Calculations on Ca2MgTe3 (space group P-3m1) (element: Te) with r²SCAN yield a mean screening shift of Te 3d5/2 of 1.26 eV.